First-principles data

bare W(110), reaction HfCp(NMe2)3 → C11H22HfN3* + H* (by C-H scission; HfCp(NMe2)3 = (cyclopentadienyl)tris(dimethylamido)hafnium) at a full inhibitor layer of N,N-dimethylaniline (bound by PhNMe2 → C8H10N* + ½ H2; 2.0 per nm²), 1.48 nm² cell by r2SCAN+rVV10 (remark: not checked against measurements) => transition-state energy (relative to the separated reactants) 0.80 eV, activation barrier (from the adsorbed state) 1.73 eV, shift of the transition-state energy by the inhibitor (inhibited less uninhibited surface, each at its best site) 4.01 eV
a-SiC:H (42 at.% H, Si₄₀C₄₄H₆₀), reaction Si-Si + H2O → Si-OH + H-Si of one molecule with one Si-Si bond, minimum from a search over such bonds by r2SCAN+rVV10 (remark: barely checked against measurements; the glass is a bond-switching model; probably about 0.2 eV too low, to judge by coupled cluster on molecules) => transition-state energy (relative to the free gas and the empty glass) 1.27 eV
OH-terminated amorphous Al₂O₃ (7.2 OH nm⁻²), reaction Ru(tmm)(CO)3 → Ru(tmm)(CO)2* + CO (Ru(tmm)(CO)3 = tricarbonyl(trimethylenemethane)ruthenium) at a full inhibitor layer of (dimethylamino)trimethylsilane (bound by SiMe3(NMe2) + H* → SiC3H9* + C2H7N; 2.7 per nm²), 1.11 nm² of surface per supercell by HSE06-D3(BJ)//r2SCAN+rVV10 (remark: not checked against measurements; a higher saddle may lie on the way; from a constrained structure, not a true saddle; one patch of a glass that a learned potential made; the slab has a lower form) => transition-state energy (relative to the separated reactants) 2.62 eV, activation barrier (from the adsorbed state) 3.32 eV, shift of the transition-state energy by the inhibitor (inhibited less uninhibited surface, each at its best site) 1.86 eV
Cu₂O(100) model of the Cu native oxide, with 5.6 bridging OH sites per nm², reaction [C4H9S]* + Ru(tmm)(CO)3 → [C4H9S]Ru(tmm)(CO)2* + CO (Ru(tmm)(CO)3 = tricarbonyl(trimethylenemethane)ruthenium) at a full inhibitor layer of butanethiol (bound by BuSH + OH* → C4H9S* + H2O; 5.6 per nm²), less one molecule per cell,, 1.43 nm² of surface per supercell by rev-vdW-DF2//r2SCAN+rVV10 (remark: not checked against measurements; from a constrained structure, not a true saddle) => transition-state energy (relative to the separated reactants) 3.89 eV, activation barrier (from the adsorbed state) 4.37 eV